formula  space group  theory  result
KNaMoO4  Pnma  DFT-r2SCAN  depth of the self-trapped electron's level 2.13 eV; electron self-trapping energy 0.96 eV; depth of the level of an electron self-trapped on Mo 2.13 eV
RbMoO<sub>6</sub>As  Fddd, No. 70  DFT-r2SCAN  depth of the self-trapped electron's level 1.31 eV; electron self-trapping energy 0.43 eV; depth of the level of an electron self-trapped on Mo 1.31 eV
sodium orthovanadate  Pmn2<sub>1</sub>, No. 31  DFT-r2SCAN  depth of the self-trapped electron's level 1.98 eV; electron self-trapping energy 0.92 eV; depth of the level of an electron self-trapped on V 1.98 eV